the reaction W(Cp)* → W(cyclo[CCHCHCHCH])* + H* on W(110) by harmonic transition-state theory on r²SCAN+rVV10//rev-vdW-DF2 (remark: the same calculation in rev-vdW-DF2 missed its lab check on barriers) → decadic logarithm of the forward rate coefficient in s⁻¹ at 200 °C 6.8, decadic logarithm of the forward rate coefficient in s⁻¹ at 300 °C 7.7, decadic logarithm of the forward rate coefficient in s⁻¹ at 400 °C 8.4, 300 °C reverse rate constant per site at unit coverages, log10(k/s⁻¹) 2.7
diamond cubic Si (space group Fd-3m), interstitial N, charge +1, C2v symmetry, local vibrational mode: the highest of 2, mainly a stretch of Si-N by PBEsol at r²SCAN's lattice → vibrational wavenumber in the harmonic approximation using a cell with 64 sites and a single k point 844 1/cm
monoclinic zirconium(IV) oxide, Ti atom occupying a Zr lattice site, ground-state configuration in each charge state by HSE06 (remark: not checked against measurements) → E(−1/−2) - E<sub>VBM</sub> 5.17 eV, rate of change with pressure of E<sub>T</sub> − E<sub>V</sub> for the (-1/-2) level 27 meV/GPa, linear pressure coefficient of E<sub>CBM</sub> − ε(-1/-2) -30 meV/GPa
clean (-111)-oriented monoclinic HfO<sub>2</sub> surface, surface Hf atom (bonded to 6 O and H; 1.1 Å below the adsorbate-free surface's top heavy atom) beside intact adsorbed B2H6, adsorption density 0.76 nm⁻² by r²SCAN ΔSCF on r²SCAN+rVV10 geometries (remark: its lab check passed, but had no case like this; its calibration, in a metal, may not carry over; at best metastable, as a reacted form is lower; less sure for a transition metal in a compound) → Hf 4f7/2 binding energy (referenced to the vacuum level of the adsorbate-free surface, calibrated to one measured line) 21.79 eV